First-principles data

formula & case & theory & remark & distance between the projectile and the closest atom at time 167.4 fs [Å] & distance between the projectile and the closest atom at time 173.4 fs [Å] & distance between the projectile and the closest atom at time 245.4 fs [Å] & distance between the projectile and the closest atom at time 281.4 fs [Å] & distance between the projectile and the closest atom at time 317.4 fs [Å] & distance between the projectile and the closest atom at time 389.4 fs [Å] \\
\hline
bare Pt(111) & one impact of a neutral 4 eV Xe atom, incident at 45° from the normal, on a line that passes 0.44 Å from Pt at the top and 1.89 Å from Pt at the top, slab at 0 K, depths below the host's highest atom, negative above it & r2SCAN molecular dynamics & one trajectory, not a mean & 2.41 & 2.41 & 3.17 & 3.63 & 4.08 & 4.82 \\